DFT results

Task: estimate the DFT (r2SCAN) result for AgGaCl3Br (P1) (+2% uniaxial strain along [100]).
Answer: lowest zone-center optical phonon frequency (negative if imaginary) 27.18 1/cm

Task: estimate the r2SCAN+rVV10 result for Ag2WS4 (I-42m).
Answer: lowest zone-center optical phonon frequency (negative if imaginary) 47.53 1/cm

Task: estimate the DFT (PBEsol) result for Ag2GeSSe2 (Cmc21).
Answer: lowest zone-center optical phonon frequency (negative if imaginary) 26.63 1/cm

Task: estimate the DFT (r2SCAN) result for MgHg6Se5Te2 (R3m) (-1.6% biaxial strain in the (0001) plane).
Answer: lowest zone-center optical phonon frequency (negative if imaginary) 13.06 1/cm

Task: estimate the DFT (r2SCAN) result for Ti2Sn (P63/mmc) (+1.5% biaxial strain in the (0001) plane).
Answer: lowest zone-center optical phonon frequency (negative if imaginary) 86.68 1/cm

Task: estimate the DFT (PBEsol) result for Hg6SeTe5 (P-4m2).
Answer: lowest zone-center optical phonon frequency (negative if imaginary) 17.02 1/cm, mean phonon thermal conductivity κph at a temperature of 300 K 0.990 W/mK, lattice thermal conductivity perpendicular to the c axis at 300 K 1.026 W/mK and isotopically pure lattice thermal conductivity κ_pure at 300 K, averaged over x, y and z 0.992 W/mK

Q: What does hybrid DFT (HSE06) give for RhLiCu4 (F-43m)?
A: The lowest zone-center optical phonon frequency (negative if imaginary) is 23.44 1/cm.

Task: estimate the DFT (r2SCAN) result for TiCrN (P4/nmm).
Answer: lowest zone-center optical phonon frequency (negative if imaginary) 197.2 1/cm

Task: estimate the DFT (PBEsol) result for CdZnGaAl2 (I4mm).
Answer: lowest zone-center optical phonon frequency (negative if imaginary) 60.65 1/cm

Q: What does DFT (r2SCAN) give for Pt4AgTiCu4 (Pmmm) (at 5 GPa)?
A: The lowest zone-center optical phonon frequency (negative if imaginary) is 45.49 1/cm.

Task: estimate the DFT (PBEsol) result for CrIr5 (Cmmm).
Answer: lowest zone-center optical phonon frequency (negative if imaginary) 118.2 1/cm

Task: estimate the DFT (r2SCAN) result for Sc4Sb3S (Cmmm).
Answer: lowest zone-center optical phonon frequency (negative if imaginary) 78.81 1/cm

Q: What does DFT (PBEsol) give for SiSn (P-6m2) (-2% biaxial strain in the (0001) plane)?
A: The lowest zone-center optical phonon frequency (negative if imaginary) is 41.81 1/cm, the mean phonon thermal conductivity κph at a temperature of 300 K is 45.56 W/mK, the lattice thermal conductivity perpendicular to the c axis at 300 K is 50.99 W/mK, the phonon thermal conductivity along the c-axis at 300 K is 34.72 W/mK and the isotopically pure lattice thermal conductivity κ_pure at 300 K, averaged over x, y and z is 52.43 W/mK.

Task: estimate the DFT (PBEsol) result for Sn2C3Si3 (Cmm2).
Answer: lowest zone-center optical phonon frequency (negative if imaginary) -137.2 1/cm

Task: estimate the DFT-LDA result for NbRh (P4/mmm) (+1.6% biaxial strain in the (100) plane, other dimensions held).
Answer: lowest zone-center optical phonon frequency (negative if imaginary) 149.3 1/cm

Q: What does PET-OMat-S (machine-learned potential) give for alpha-Sr2VO4 (I4/mmm)?
A: The lowest zone-center optical phonon frequency (negative if imaginary) is 121.3 1/cm.